* amorphous In-Zn oxide (In:Zn = 1:2), O atom (neighbours Zn at 2.02 Å (which has 5 O), Zn at 2.13 Å (5 O), In at 2.17 Å (5 O), In at 2.19 Å (5 O); 2.45 Å from the defect) at an O vacancy (charge 0; the missing O was bonded to 2 In and 3 Zn; nearest metals Zn at 2.0 Å, In at 2.0 Å, Zn at 2.1 Å, In at 2.2 Å and Zn at 2.5 Å), 1 eV broadening, energy scale calibrated to ZnO's measured peak: r²SCAN with a full core hole (remark: not checked against measurements; a learned potential made the glass; it may ionize in a larger cell) O K-edge absorption cross section at the 1st of 2 peaks 1.03 Mb, X-ray absorption cross-section σ at the 2nd of 2 O K-edge peaks 0.72 Mb